Calculated properties

When the complex formed by a N vacancy defect and substitutional Al on the Si site in β-silicon nitride (charge -1, Cs symmetry, local vibrational mode: the 2nd highest of 2, mostly of atoms other than the defect's Al, in a phonon gap) is calculated with r2SCAN (remark: its lab check passed, but had no case like this), the mode frequency (harmonic) is 825 1/cm and the harmonic frequency ω with nitrogen-15 substituted for one nitrogen-14 atom at a distance of 1.88 Å from the defect's aluminum is 810 1/cm. We ran rev-vdW-DF2 on the band of the rock of CH3 bonded to C (mixed with the twist of CH2 bonded to C and two Rh; the 3rd highest in wavenumber of 3 such; one mode per cell) at the reacting site before the step Et* + H* → C2H6 (earlier: C2H6 dissociates at a bond to H) on bare (111)-oriented Rh (1.0 nm² cell) (remark: such values missed their lab check in r2SCAN+rVV10) and found that its harmonic normal-mode frequency is 856 1/cm. When the complex formed by substitutional Se on the P site and substitutional C on the P site in zinc-blende indium phosphide (charge 0, Cs symmetry, local vibrational mode: the 3rd highest of 3, mainly a stretch of In-C) is calculated with PBEsol at r²SCAN's lattice, the harmonic mode frequency ω (64-site supercell, Brillouin zone sampled at one point) is 499 1/cm. We ran rev-vdW-DF2 on the band of the Si-O stretch of OH bonded to Hf and Si (one mode per cell) at the reacting site after the step Hf-O-H* + HfCl4 → Hf-O-HfCl3* + HCl (earlier: HfCl4 binds at O-H and loses Cl as HCl, then H2O replaces the grafted group's Cl with OH, releasing HCl (three times)) on low-cristobalite SiO2(101) (single-silanol coverage: 4.9 nm⁻²) (1.6 nm² cell) (remark: such values missed their lab check in r2SCAN+rVV10; the product may have lower forms; less sure, as it couples to atoms that were held) and found that its harmonic normal-mode frequency is 788 1/cm. We ran rev-vdW-DF2 on the band of the bend of OH bonded to Si (the lower in wavenumber of 2 such; 10 modes per cell) at the reacting site before the step O-H* + HfCl4 → O-HfCl3* + HCl on OH/4H-SiC(0001) (1 ML, Si on-top sites) (1.0 nm² cell) (remark: an idealized termination) and found that its intensity-weighted harmonic frequency ΣI_iω_i/ΣI_i is 988 1/cm. When the band of the O-H stretch of OH bonded to two Zn (mixed with the O-H stretch of OH bonded to Ga and In; one mode per cell) at the reacting site after the step O-H* + O-SiH3* → (O)2SiH2* + H2 (earlier: SiH3(NiPr2) binds at O-H and loses NiPr2 as HNiPr2) on amorphous InGaZnO4 with a surface OH density of 6.9 nm⁻² (1.2 nm² cell) is calculated with PBEsol (remark: such values missed their lab check in r2SCAN+rVV10; one small patch, and a learned potential made the glass; the product may have lower forms), the harmonic normal-mode frequency is 3649 1/cm. When the complex formed by substitutional N on the As site and substitutional Be on the Ga site in zinc-blende gallium arsenide (charge -1, C3v symmetry, local vibrational mode: the 2nd highest of 4, shared by the defect's N and Be, 2-fold degenerate) is calculated with RPBE at r²SCAN's lattice, the harmonic mode frequency ω (64-site supercell, Brillouin zone sampled at one point) is 473 1/cm. When the band of the in-plane vibration of H bonded to three Mo (the lower in wavenumber of 2 such; one mode per cell) at the reacting site after the step aniline → NHPh* + H* (aniline dissociates at a bond to H) on bare (110)-oriented Mo (1.1 nm² cell) is calculated with PBEsol (remark: such values missed their lab check in r2SCAN+rVV10; the product may have lower forms), the harmonic normal-mode frequency is 810 1/cm. We ran PBEsol on the band of the O-H stretch of hydrogen-bonded OH bonded to two Hf (the lower in wavenumber of 2 such; one mode per cell) at the reacting site after the step O-H* + MoO2Cl2 → O-MoO2Cl* + HCl on hydroxylated monoclinic HfO2(001) (bridging OH density 7.6 nm⁻²) (1.1 nm² cell) (remark: such values missed their lab check in r2SCAN+rVV10; the product may have lower forms) and found that its harmonic normal-mode frequency is 2601 1/cm. When the band of the in-plane vibration of H bonded to three Co (2 modes per cell) at the reacting site after the step aniline → NHPh* + H* (aniline dissociates at a bond to H) on bare Co(0001) (0.8 nm² cell) is calculated with r²SCAN+rVV10 (remark: such values missed their lab check in r2SCAN+rVV10; the product may have lower forms), the intensity-weighted harmonic frequency ΣI_iω_i/ΣI_i is 856 1/cm and the harmonic wavenumber ν̃ of the deuterated analogue (D instead of H) is 607 1/cm. When the band of the symmetric C-H stretch of CH3 bonded to Si (3 modes per cell) at the reacting site before the step O-SiMe3* + Al2Me6 → O-Al2Me5* + SiMe4 (earlier: SiMe3(NMe2) binds at O-H and loses NMe2 as HNMe2) on hydroxylated α-Al2O3(0001) surface with 15.3 bridging OH groups per nm² (1.4 nm² cell) is calculated with rev-vdW-DF2 (remark: such values missed their lab check in r2SCAN+rVV10), the intensity-weighted harmonic frequency ΣI_iω_i/ΣI_i is 2922 1/cm. We ran r²SCAN+rVV10 on the band of the bend of SH bonded to Ge (3 modes per cell) at the reacting site before the step S-H* + Hf(NMe2)4 → S-Hf(NMe2)3* + HNMe2 on Ge(100)-(2×1) surface made up of H–Ge–Ge–SH dimers with all SH groups on one side of the row (1.3 nm² cell) and found that its intensity-weighted harmonic frequency ΣI_iω_i/ΣI_i is 726 1/cm and its harmonic wavenumber ν̃ of the deuterated analogue (D instead of H) is 527 1/cm. We ran r2SCAN on the complex formed by a N self-interstitial and substitutional Al on the Ga site in wurtzite gallium nitride (P63mc, #186) (charge +2, C1 symmetry, local vibrational mode: the 2nd highest of 8) and found that its mode frequency (harmonic) is 794 1/cm, its harmonic mode frequency ω (72-site supercell, Brillouin zone sampled at one point) is 802 1/cm and its harmonic frequency ω with nitrogen-15 substituted for one nitrogen-14 atom at a distance of 1.84 Å from the defect's aluminum is 786 1/cm. When the band of the rock of CH3 bonded to N (mixed with the antisymmetric N-C stretch of CH3 bonded to N; the 4th highest in wavenumber of 4 such; one mode per cell) at the reacting site after the step SiMe3(NMe2) → SiMe3* + NMe2* on bare (110)-oriented Cu (1.1 nm² cell) is calculated with PBEsol (remark: such values missed their lab check in r2SCAN+rVV10; the product may have lower forms), the harmonic normal-mode frequency is 1012 1/cm. When the band of the Si-H stretch of SiH bonded to three Si (mixed with the Ge-H stretch of GeH3 bonded to Si; 3 modes per cell) at the reacting site after the step Ge2H6(g) → GeH3* + GeH3* (at two bonded surface atoms (bare Si and bare Ge)) on otherwise H-covered Si(110) (1.3 nm² cell) is calculated with PBEsol (remark: the product may have lower forms), the intensity-weighted harmonic frequency ΣI_iω_i/ΣI_i is 2087 1/cm. We ran r2SCAN on the complex formed by substitutional Ti on the Ga site and substitutional Si on the Ga site in monoclinic gallium oxide (charge +1, at a 4-fold site of Ga and a 6-fold site of Ga, Cs symmetry, local vibrational mode: the highest of 4) (remark: its lab check passed, but had no case like this) and found that its mode frequency (harmonic) is 893 1/cm and its harmonic LVM frequency ω with ³⁰Si instead of ²⁸Si as the defect Si atom is 881 1/cm. We ran r2SCAN on the complex formed by the H interstitial and substitutional Cl on the S site in zinc-blende ZnS (F-43m, #216) (charge 0, C2v symmetry, local vibrational mode: the highest of 4, an asymmetric Zn-H-Zn stretch) (remark: rough, as the stretch pulls hard on its neighbours) and found that its mode frequency (harmonic) is 1639 1/cm, its harmonic mode frequency ω (64-site supercell, Brillouin zone sampled at one point) is 1639 1/cm and its harmonic frequency with the defect's H replaced by D is 1164 1/cm. When the complex formed by the H interstitial and substitutional Re on the W site in 2H-tungsten diselenide (P63/mmc, #194) (2H polytype, at the measured lattice, charge 0, C2v symmetry, local vibrational mode: the 3rd highest of 3, a bend or wag of H across its bonds to W and W) is calculated with RPBE, the mode frequency (harmonic) is 826 1/cm. When the band of the C-C stretch of CH bonded to two C and Pt (mixed with the bend of CH bonded to two C and Pt; antisymmetric deformation of CH3 bonded to Pt; the highest in wavenumber of 4 such; one mode per cell) at the reacting site after the step Pt(MeCp)Me3 → C9H15Pt* + H* (Pt(MeCp)Me3 dissociates at a C-H bond of the ring's methyl) on ruthenium(0001) carrying a quarter monolayer of oxygen in hcp hollows, (2×2) (1.0 nm² cell) is calculated with PBEsol (remark: such values missed their lab check in r2SCAN+rVV10; the product may have lower forms), the harmonic normal-mode frequency is 1412 1/cm. We ran HSE06 at r²SCAN's lattice on substitutional Al on the Y site in cubic yttrium oxide (charge 0, C2 symmetry, local vibrational mode: the only one found about its light atoms, mostly of atoms other than the defect's Al) (remark: its lab check passed, but had no case like this; may lie within the host's longitudinal optical band) and found that its mode frequency (harmonic) is 631 1/cm.